At the LDA on r²SCAN+rVV10 geometries level, a (0001) slab in vacuum with 7 cation layers cleaved from bulk wurtzite ZnO (space group P6_3mc) (2×2 cell, with 2 × (OH⁻ added on the positive face and H⁺ added on the negative face), doped with 1 Ga for Zn and 1 N for O per 36 Å² cell, dopants in the middle layers) (remark: not checked against measurements) shows a solution energy (taking up β-Ga2O3 and NH3 and giving off wurtzite ZnO and H2O) of 1.375 eV per Ga.